Simulation summary

We ran r2SCAN+rVV10 on the reaction O-Hf(NEtMe)3* + H → O-Hf(NEtMe)2(NMeCHMe)* + H2 (hydrogen abstraction by a radical; following O-H* + Hf(NEtMe)4 → O-Hf(NEtMe)3* + HNEtMe; the grafted Hf is bonded to one O and one OH of the surface) on α-cristobalite SiO2(101) with 4.9 single silanols per nm² (1.63 nm² cell) and found that its zero-point correction to the adsorption energy before reaction is 0.01 eV and its zero-point correction to the reaction energy (from the separated reactants to the separated products) is -0.10 eV. When an O atom (in C6H17N2OZr; bonded to H and Zr, and to Zn of the surface; accepting an H bond from O, donating an H bond to O) of the adsorbed product of the step O-Zr(NEtMe)3* + H2O → O-Zr(NEtMe)2(OH)* + HNEtMe (earlier: Zr(NEtMe)4 binds at O-H and loses NEtMe as HNEtMe) on am-InGaZnO4 with a surface OH concentration of 6.9 per nm² (adsorption density 0.86 nm⁻²) is calculated with r2SCAN on r2SCAN+rVV10 geometries (remark: one small patch, and a learned potential made the glass; the surface is metastable, as it has a lower form; the product may have lower forms), the Bader charge of O (ground state) is -1.37 e, the Bader charge of O (with the core hole, counting its charge) is -0.85 e and the adsorbate's gain of Bader electrons with the core hole (which overstates the charge transfer) is 0.27. When the N–Al complex (N_O–Al_Hf) in monoclinic hafnium(IV) oxide (space group P21/c, no. 14) (charge -1, spin 1/2, on the O site with 3 Hf at a mean 2.08 Å, about C1 symmetry, nucleus: O with 1 Al at 1.85 Å and 2 Hf at 2.02 to 2.12 Å, 2.73 Å from the atom with the most spin) is calculated with PBEsol on HSE06 geometries (remark: this charge is never the stable one), the isotropic ¹⁷O hyperfine coupling a is -5.72 MHz, the axial ¹⁷O hyperfine coupling b (A∥ = a + 2b) is -3.96 MHz, the quadrupole coupling eQVzz/h of ¹⁷O is -0.77 MHz and the net spin on the atom (in its Voronoi cell) is 0.024 electrons. We ran RPBE//rev-vdW-DF2 on the CH2CHC(O)CHC* + O* → CHCHC(O)CHC* + OH* step on the (0001) surface of Ru and found that its activation barrier from the separately adsorbed reactants is 1.74 eV.